Formula, Symmetry, Functional, Result
orthorhombic InAl2N3, Cmc2_1, TASK, computed excess of the least direct gap over the band gap in TASK 0.00 eV
B20 RuGe, P2_13, r2SCAN, formation energy -0.27 eV/atom
monoclinic MnFe6Ga3(10-2) surface, P2_1/m, r2SCAN, work function 4.29 eV
Hf4TaN4, I4/m, "a learned potential, quasi-harmonic to first order, on a structure that the potential relaxed and DFT didn't", mean linear thermal expansion at 300 K by a learned potential 5.7 10⁻⁶/K; mean linear thermal expansion from 300 to 1000 K by a learned potential 6.7 10⁻⁶/K; mean Grüneisen parameter at 300 K by a learned potential 1.71; thermal pressure coefficient at 300 K by a learned potential 4.48 MPa/K; thermal expansion along a at 300 K by a learned potential 6.1 10⁻⁶/K; thermal expansion along b at 300 K by a learned potential 6.1 10⁻⁶/K